Simulation summary

* niobia (Nb2O5) [Cmcm], constrained to the V2O5 lattice: rev-vdW-DF2 calculated minimum vertical band gap 2.901 eV; vs measured: unstrained Nb2O5 (orthorhombic, Pbam): band gap 3.5 eV